DFT results

Ir2B (space group P63/mmc, no. 194); DFT (r2SCAN); E_f -0.15 eV/atom
K5Na2LiSi8 (space group P212121); DFT (r2SCAN); E_f -0.14 eV/atom
SnCd4Li5Sb3 (space group P-42m, no. 111); DFT (r2SCAN); E_f -0.43 eV/atom
PtLi2Ge2 (space group I41/amd, no. 141); DFT (r2SCAN); E_f -0.53 eV/atom
Al3CuMg2 (space group P63/mmc, no. 194); DFT (PBEsol); E_f -0.10 eV/atom
Bi3Sb (space group Im-3m, no. 229); r2SCAN+rVV10; E_f 0.06 eV/atom
PtCuO2 (space group Pmna, no. 53); r2SCAN+U; E_f -0.71 eV/atom
X2-Sc2SiO5; DFT (r2SCAN); E_f -3.56 eV/atom
AlTi2AsO8 (space group I-42d); hybrid DFT (HSE06); E_f -2.59 eV/atom
Pt5SbTe2 (space group I4/mmm, no. 139); r2SCAN+D4; E_f -0.22 eV/atom
SrCs3SiS4I (space group P21/c, no. 14); DFT (r2SCAN); E_f -1.63 eV/atom
SnLuLi (space group F-43m, no. 216); DFT (r2SCAN); E_f -0.48 eV/atom
CoRh2O4 (space group Pnma); r2SCAN+U; E_f -1.01 eV/atom
BeHg2Te3 (space group Imm2, no. 44); DFT (r2SCAN); E_f -0.26 eV/atom
CoCuSe2S2 (space group P21/c, no. 14); DFT (r2SCAN); E_f -0.25 eV/atom
Mg2BN2Br (space group P-6m2, no. 187); DFT (r2SCAN); E_f -1.24 eV/atom